Computed values

crystal, space group, system, theory, remark, result
WMo5C6, P-6m2, -, r²SCAN, -, volume 10 Å³ per atom
InHgBi2P2, Pm, -, SOGGA, -, volume 24 Å³ per atom
Ga7NP6, I-4m2, -, GGA-PBEsol, without LO-TO splitting, highest optical phonon frequency at Γ 453 cm^-1
LiTiPdTl, F-43m, -, RPA@r²SCAN, -, ΔEf -0.3 eV/atom
orthorhombic LaScO3, Pnma, "biaxial ε∥ = -0.8%, (001) plane", SCAN+rVV10, -, strain energy 1.624 meV per atom; average in-plane stress (σxx + σyy)/2 (tensile > 0) -2.301 GPa
Y4N2BrCl5, Cm, -, r²SCAN, -, mean high-frequency relative permittivity 3.792; zero-frequency electronic refractive index (directional average) 1.947
Al2In2PAsSb2, Cm, -1.5% uniaxial strain along [100], GGA-PBEsol, -, softest optical mode frequency at q = 0 (negative if unstable) 33.01 cm^-1
IrCu8, I4/mmm, +0.75% uniaxial strain along [110], r²SCAN, -, softest optical mode frequency at q = 0 (negative if unstable) 123.6 cm^-1